Within r²SCAN, CoGa2NiPt2 (P-1, triclinic) is found to have a net magnetization of 0.32 Bohr magnetons per atom.
The (110) facet of MgMnPtRh (F-43m, cubic) (4.3 Å film) was studied in LDA, where its net magnetization equals 0.97 Bohr magnetons per atom.
Within r²SCAN, CoCu3 (P-6m2, hexagonal) is found to have a net magnetization of 0.45 Bohr magnetons per atom.
Within HISS, the (10-10) facet of F6IrLi (R-3, rhombohedral) (4.5 Å film) is found to have a net magnetization of 0.25 Bohr magnetons per atom.
Within LDA, Mn2S6Sn (C2/m, monoclinic) is found to have a net magnetization of 0.66 Bohr magnetons per atom.
The (100) surface of SrRuFeGe2 (I-4m2) (4.1 Å film) was studied in GGA-PBEsol, where its net magnetization equals 0.48 Bohr magnetons per atom.
The (100) surface of FePtPdNi (I-4m2) (3.8 Å film) was studied in r²SCAN, where its net magnetization equals 1.24 Bohr magnetons per atom.
Within LDA, the (110) facet of ordered CoNiGe0.5Si1.5 (Fmm2, orthorhombic) (11.0 Å film) is found to have a net magnetization of 0.00 Bohr magnetons per atom.
The (11-20) facet of cobalt(II) oxide (P63mc, hexagonal) (8.6 Å film) was studied in r²SCAN (remark: not the ground state), where its net magnetization equals 1.50 Bohr magnetons per atom.
Within GGA-PBEsol, a slab model of the (100) surface of GeMn2SiY (about 8 Å thick) is found to have a net magnetization of 0.80 Bohr magnetons per atom.
BaFeO9Sn2Sr2 (P-3m1, trigonal) was studied in MS-PBEl, where its net magnetization equals 0.19 Bohr magnetons per atom.
Within r2SCAN+D3(BJ), the (11-20) facet of F6RhSr (R-3m, rhombohedral) (10.8 Å film) is found to have a net magnetization of 0.12 Bohr magnetons per atom.